| compound | method | remark | fragmentation energy at 0 K [eV] |
|---|---|---|---|
| gas-phase fragmentation of the MgBr₂⁻ anion to MgBr⁻ and atomic bromine | ωB97M-V//ωB97X-D3(BJ) | not checked against measurements | 3.46 |